Calculated properties

r2SCAN+rVV10 predicts that Sb2 supported on trimethylsilylated α-cristobalite SiO2(101) with OSiMe3 and OH surface densities of 2.4 and 2.4 nm⁻², respectively (lowest form found, unreacted with the surface) (remark: this method missed its lab check; may include a change of the surface itself; an atom lies within the surface) has an E_bind per atom, free-atom reference (positive = stable) of 1.58 eV. HSE06+D3(BJ)//r2SCAN+rVV10 predicts that a supported Ir_4 cluster on bare m-WO3(001) (lowest form found, unreacted with the surface) (remark: the same calculation in r2SCAN+rVV10 missed its lab check; the program warned about an electronic state) has an E_bind per atom, free-atom reference (positive = stable) of 4.28 eV and a ΔE of fission into supported clusters of size 2 and 2 of 3.73 eV. PBEsol predicts that 4-atom Pt nucleus on a Rh(111) substrate (lowest form found, unreacted with the surface) (remark: the same calculation in r2SCAN+rVV10 missed its lab check; a larger cell may hold a lower, longer shape; the program warned about an electronic state) has an E_bind per atom, free-atom reference (positive = stable) of 5.72 eV. PBEsol predicts that Nb_3/W2N(001), tetragonal β-Mo2N prototype, unterminated (lowest form found, unreacted with the surface) (remark: the same calculation in r2SCAN+rVV10 missed its lab check; rests on an intact structure that is metastable against reacting with the surface; the program warned about an electronic state; the surface is metastable, as it has a lower form) has an E_bind per atom, free-atom reference (positive = stable) of 6.88 eV. r2SCAN+rVV10 gives 4-atom tin cluster on an unsupported MoS2 monolayer with one out of 16 upper-layer S atoms missing (lowest form found, unreacted with the surface) (remark: this method missed its lab check; the flat form isn't level) an E_bind per atom, free-atom reference (positive = stable) of 2.96 eV. PBEsol gives a 4-atom In cluster on bare C54-TiSi2(001) (lowest form found, unreacted with the surface) (remark: the same calculation in r2SCAN+rVV10 missed its lab check; the thin slab distorts; the surface is metastable, as it has a lower form) an E_bind per atom, free-atom reference (positive = stable) of 2.89 eV. rev-vdW-DF2 gives Ni_4 cluster on β-Si3N4(10-10) with 4.5 NH2 and 4.5 NH groups per nm² (lowest form found, unreacted with the surface) (remark: the same calculation in r2SCAN+rVV10 missed its lab check; an atom lies within the surface; the program warned about an electronic state) an E_bind per atom, free-atom reference (positive = stable) of 2.97 eV. PBEsol predicts that a 3-atom Sb cluster on 4H-SiC(0001), with one H on each top Si atom (lowest form found, unreacted with the surface) (remark: the same calculation in r2SCAN+rVV10 missed its lab check) has an E_bind per atom, free-atom reference (positive = stable) of 2.09 eV.